Simulation summary

ZrTiTe4 [P2/m], Ca substituting for Ti, 1 in 4 / rVV10 / substitutional energy: -0.5 eV
HfPd6Ag [P4/mmm], Au substituting for Pd (next to 4 Ag and 8 Pd), 1 in 24 / OFR2 / substitutional energy: -0.2 eV